Simulation summary

Q: What does PBEsol give for tetragonal Ti2FeRuCo2Al2 (P-4m2)?
A: The V/N is 12.3 Å³ per atom.

Task: estimate the GFN1-xTB (tight binding) result for VW3Se8 (Pmm2).
Answer: DOS near E_F (about ±0.4 eV) 0.421 states/eV per atom